First-principles data

[r2SCAN + SOC] Bi2Te2S [P2_1/m, monoclinic] (remark: The undoped crystal's own electrons and holes change the coefficient by 10 μV/K or more up to 10¹⁹ per cm³ at 300 K, up to 10²⁰ at 600 K and up to 10²¹ at 900 K, and the second set's often at heavier doping and lower temperature too. Those values, of which some even have their sign reversed, hang on the gap, and on giving electrons and holes the same relaxation time. r2SCAN usually makes a gap too narrow. HSE06 gives these bands a gap of 0.18 eV): intrinsic Seebeck coefficient at 300 K = -173 uV/K, intrinsic Seebeck coefficient at 600 K = -161 uV/K, intrinsic Seebeck coefficient at 900 K = -149 uV/K
[r2SCAN + SOC] Ti3Pd4Sb4 [I-42m, tetragonal] (remark: The undoped crystal's own electrons and holes change the coefficient by 10 μV/K or more up to 10¹⁸ per cm³ at 600 K and up to 10¹⁹ at 900 K, and the second set's often at heavier doping and lower temperature too. Those values hang on the gap, and on giving electrons and holes the same relaxation time): intrinsic Saa(600 K) = 256 uV/K, intrinsic Saa(900 K) = 140 uV/K, intrinsic Seebeck coefficient along the c axis at 600 K = -199 uV/K, intrinsic Seebeck coefficient along the c axis at 900 K = -23 uV/K